YbIrSb [Pnma]; r²SCAN; volume: 21.0 Å^3/atom
LiFeVO$_4$F [P-1, no. 2]; r²SCAN+U; crystal density: 3.41 g/cm^3; energy above the lowest-energy combination of other phases: 16 meV per atom
Na$_2$Ga$_4$O$_7$ [P-3, no. 147]; r²SCAN; formation energy per atom: -2.01 eV/atom
LiAlO$_2$ [P6$_3$mc, no. 186]; HSE; theoretical direct band gap: 8.41 eV